Simulation summary

r²SCAN with half a core hole predicts that an O atom (neighbours Zn at 1.84 Å (which has 4 O), Zn at 1.90 Å (4 O), In at 2.09 Å (5 O)) in In-Zn-O in the amorphous phase (In:Zn at. ratio 1:1) (undefected host, quenched structure no. 5, broadening width 1 eV, energies corrected to reproduce the experimental peak in ZnO) (remark: such values missed their lab check; a learned potential made the glass) has an onset of the O K-edge absorption (where the cross-section reaches 0.25 Mb) of 531.24 eV, a centroid of the O K-edge absorption (over 528 to 548 eV) of 538.72 eV, a peak energy of the O K-edge absorption (1st of 3 peaks) of 533.6 eV, a peak energy of the O K-edge absorption (2nd of 3 peaks) of 537.3 eV and a peak energy of the O K-edge absorption (3rd of 3 peaks) of 541.7 eV. RPBE gives a single Cu adatom at a close-packed step of V(110) (remark: the same calculation in r2SCAN+rVV10 missed its lab check on barriers) a hopping barrier along the step's foot of 0.222 eV, a Ehrlich-Schwoebel barrier by a hop (descent saddle less terrace saddle) of 0.602 eV and a Ehrlich-Schwoebel barrier by exchange (descent saddle less terrace saddle) of 0.411 eV. r²SCAN molecular dynamics predicts that the recoil ejection of Ga(NH2) from the surface of GaN(10-10) with a single NH2 on each outermost Ga and a single H on each outermost N (Ga(NH2) with 3 Ga-N bonds to the surface given a translational kick straight out along the normal, its Ga starting 2.47 Å under the highest atom, in a 0.99 nm² cell at 0 K) (remark: not checked against measurements; may be off, as the trajectory didn't conserve energy well) has an outward kinetic energy left to the Ga(NH2) once it has escaped (estimated after a recoil of 12.65 eV) of 0.13 eV. DFT-r2SCAN predicts that interstitial O near the interface of amorphous Al2O3 on amorphous SiO2 (3.4 Å into the amorphous Al2O3 from interface 1, bonded to 1 O + 1 Si at charge +1, bonded to 2 Si at charge -2) (remark: one site in one model; includes a wider rearrangement of the stack; the defect moves or rebonds away from this site; not converged with the cell's size; an unsure charge correction; its depth differs with its charge; the same calculation in HSE06 missed its lab check) has an effective correlation energy U (charge -1) of -2.41 eV. CCSD(T)//ωB97X-D3(BJ) gives the gas-phase dissociative electron attachment e⁻ + Mo(NMe2)2 → Mo(NMe2) + NMe2⁻ (remark: not checked against measurements) a thermochemical threshold energy at 0 K of 2.85 eV. PBEsol on HSE06 geometries gives a Hf–Zn defect pair (Hf_{Al}–Zn_{Al}) in wurtzite AlN (P63mc, hexagonal) (charge -1, spin 1/2, about Cs symmetry, nucleus: Zn with 4 N at 2.00 to 2.05 Å, part of the defect, 3.05 Å from the atom with the most spin) a net spin on the atom (in its Voronoi cell) of 0.002 electrons. LC-ωPBE-D3(BJ)/SMD//B3LYP-D4 predicts that the aqueous cleavage of the Si-C bond of SiH-CH2 at a corner of the cage Si4(CH2)6, whose other corners bear H (a cluster model of SiC) by HF2⁻ (3 further explicit waters, etchant at 1 mol/L, direct path with no adduct) (remark: this method missed its lab check) has a Gibbs energy barrier at 25 °C (largest rise from the reactants or any minimum reached first) of 175.5 kJ/mol and a log10 of the Eyring rate per bond in s⁻¹ (25 °C, 1 mol/L of etchant) of -17.9. r²SCAN + Kubo-Greenwood on PBEsol geometries predicts that randomly distributed Ar_Ru substitutional defects in RuAl (Pm-3m, cubic) (6.1 defects per 100 lattice sites, i.e. 12% of the Ru sublattice, static lattice, directionally averaged) (remark: many defects may have changed form on relaxing) has a residual resistivity of 146 μΩ cm and a residual resistivity per defect concentration of 24 μΩ cm per % of sites. binary-encounter-Bethe (BEB) theory on G0W0 levels//ωB97X-D3(BJ) gives gaseous Ge(NH2)4 (name: tetraaminogermane) (remark: this method missed its lab check) a peak total electron-impact ionization cross section of 14.7 Å². r²SCAN+rVV10 predicts that a surface Si atom (bonded to 2 Si and 4 Ti, and to O of the adsorbate; 0.1 Å below the adsorbate-free surface's top heavy atom) beside reacted SO2 (split into 2 × O (on Si and Ti) and S (on Si and Ti)) on pristine (001) facet of C54-type TiSi2 (surface concentration Γ = 0.64 nm⁻²) (remark: the thin slab distorts; the surface is metastable, as it has a lower form; other products may be lower) has a shortest bond length Si-Si of 2.42 Å, a longest bond length Si-Si of 2.51 Å, a shortest bond length Si-Ti of 2.57 Å, a longest bond length Si-Ti of 3.11 Å and a bond length Si-O (to the adsorbate) of 1.78 Å. r²SCAN+rVV10 gives the reaction HCl(g) → Cl(surface) + 1/2 H2(g) on Cl-covered Ge(100) at 7.8 Cl atoms/nm², starting from the clean p(2×2) buckled-dimer surface (surface unit cell of 1.28 nm²) (remark: this method missed its lab check on metals; a rebuilt layer, which a real surface needn't reach) a mean reaction energy (from zero up to this coverage) of -1.02 eV. DFT-r2SCAN gives a Cr substitutional in Zr (P63/mmc, hexagonal) a magnetic moment of Cr of 3.66 μB, a relaxation volume of -7.3 Å³ and a shortest Cr-Zr distance of 3.13 Å. DFT-HSE06 gives a Ru substitutional on In in zinc-blende InP (ground-state configuration in each charge state) a relaxation volume (charge +1, Fermi level at the valence band top) of -16.1 Å³, a relaxation volume (charge +1, Fermi level at the conduction band bottom) of -2.0 Å³, a slope of the formation energy with tensile biaxial strain in the (001) plane (charge +1, Fermi level at the valence band top) of 65 meV/% and a slope of the formation energy with tensile strain under uniaxial stress along [110] (charge +1, Fermi level at the valence band top) of 32 meV/%. r²SCAN+rVV10 gives the reaction PH3(g) + CH3* → PH2* + CH4(g) (exchange with a surface group; the molecule's H atom bonds to the surface group's C atom, and the rest of the molecule stays on the surface) at a surface Al atom on otherwise clean AlSb(110) surface (neighbouring Sb atom carrying H, lateral cell area 1.61 nm²) (remark: not checked against measurements; the barrier may be largely the molecule's release from another site) an activation barrier (from the adsorbed state) of 1.25 eV, a transition-state energy (relative to the separated reactants) of 0.18 eV and a reverse barrier (from the adsorbed products) of 0.77 eV. ωB97M-V//r²SCAN+rVV10 predicts that the reaction YI2* + F* + SiI4(g) → YI3* + SiFI3(g) at a top Y atom (originally bonded to 8 F) on YF3 (010) (surface unit cell of 1.66 nm²) (remark: not checked against measurements) has a reaction energy of the ligand's uptake of -0.40 eV. binary-encounter-Bethe (BEB) theory on G0W0 levels//ωB97X-D3(BJ) gives gaseous Ga(NCO) (name: (isocyanato)gallium) (remark: not checked against measurements) an electron-impact ionization rate coefficient (Maxwellian electrons, kT = 2 eV) of 2.1e-16 m³/s, an electron-impact ionization rate coefficient (Maxwellian electrons, kT = 3 eV) of 1.7e-15 m³/s, an electron-impact ionization rate coefficient (Maxwellian electrons, kT = 5 eV) of 1.1e-14 m³/s and an electron-impact ionization rate coefficient (Maxwellian electrons, kT = 10 eV) of 5.4e-14 m³/s. ωB97M-V//ωB97X-D3(BJ) predicts that the vapor-phase conversion of ReF6 and SiH2Cl2 into ReHF5 and SiHCl2F by exchange of ligands has a Eckart tunneling factor at the highest transition state (100 °C) of 1, a Eckart tunneling factor at the highest transition state (200 °C) of 1, a Eckart tunneling factor at the highest transition state (300 °C) of 1 and a Eckart tunneling factor at the highest transition state (400 °C) of 1. r²SCAN+rVV10 gives a shorted capacitor of polar (Pca21) Hf0.5Zr0.5O2 (001) between Ti-ended TiN(111) electrodes (8 cation planes thick, ordered alloy, rock-salt TiN strained to fit the film, single domain, polarization counted from cubic fluorite, with Ge in place of all the outermost cations at its top interface, polarized away from the top interface, at the interface that the polarization points away from) (remark: not checked against measurements; an interface reacted; the film became distorted at an interface; the film reconstructed here) a distance from the film's outermost cations to the electrode's first plane of 2.48 Å, a buckling of the electrode's first plane of 0.22 Å, a Bader charge of the nearer half of the electrode of 9.99 e/nm², a mean Bader charge of the film's outermost O of -1.27 e and a greatest height of the film's O beyond its outermost cations of 1.47 Å. HSE06 (relaxed in HSE06) predicts that molecular O2 at an interstitial site in a-InGaZnO4 (averaged over sites neighbouring voids) (remark: a learned potential made the glass; not checked against measurements; it may sooner change its charge at most sites; a lower hop is often missed; one hop doesn't show how mobile it is; the sites that gave a value needn't be typical) has a lowest single-hop barrier (charge 0, O2 moves to another place) of 1.87 eV. DFT-r2SCAN predicts that Pd migration by the vacancy mechanism in VN (P-6m2) (on N's site, paired with a vacancy of N) has a Bader charge of Pd (at the transition state) of -0.85 e, a magnetic moment of Pd (at the transition state) of 0.01 μB, a relaxation volume (at the transition state) of 17.6 Å³, a shortest Pd-V distance (at the transition state) of 2.22 Å and a shortest Pd-N distance (at the transition state) of 2.63 Å. DFT-HSE06 gives a Si dangling bond (backed by three N) near the interface of Si3N4 on the polar faces of Al0.25Ga0.75N (1.0 Å into the amorphous Si3N4 from interface 2, the N face, (000-1), of Al0.25Ga0.75N against Si3N4, total charge 0, reaction: Si-H + HF → Si-F + H2) (remark: one path at one site in one model; not checked against measurements) a forward barrier of 1.96 eV, a reverse barrier of 1.76 eV and a reaction energy (final less initial state) of 0.20 eV. r²SCAN with HSE06 band edges predicts that interstitial Ta in BN (F-43m) (in the growth that favours it most, with chemical potentials relative to the elements of -0.92 eV for Ta) (remark: a lower state may be missing; an unsure finite-size correction; the guest may have taken a host atom's site; not checked against measurements) has a formation energy with Fermi level at valence band top (charge +3) of 12.84 eV. HISS gives Ti on Si's site next to a vacancy of N in beta-Si3N4 (P63/m) (on the N site with 3 Si neighbours at a mean 1.74 Å, net spin 1 μB at charge -2 and 2 μB at charge -3) (remark: the spin is unsure; such values missed their lab check) a relaxation energy (charge -2, from the geometry of charge -3) of 0.69 eV, a Huang Rhys factor (charge -2, from the geometry of charge -3) of 10, an effective phonon energy (charge -2, along the -2/-3 configuration coordinate) of 57 meV, a relaxation energy (charge -3, from the geometry of charge -2) of 0.65 eV, a Huang Rhys factor (charge -3, from the geometry of charge -2) of 9.6 and an effective phonon energy (charge -3, along the -2/-3 configuration coordinate) of 55 meV. HSE06 on r²SCAN geometries predicts that an In atom (neighbours O at 2.07, 2.17, 2.18 and 2.28 Å; H at 1.75 Å; nearest metal Ga at 3.22 Å; 1.75 Å from the defect) at interstitial H (charge -1; as H on metal; nearest metals In at 1.8 Å, Ga at 2.5 Å, Zn at 2.7 Å, In at 3.0 Å and Ga at 3.1 Å) in a-InGaZnO (In:Ga:Zn = 3:2:1) (remark: such values missed their lab check, which had only other elements; a learned potential made the glass; usually not the lowest form at this charge) has a quadrupole coupling C_Q of ¹¹⁵In of -458 MHz and a field-gradient asymmetry η of 0.38.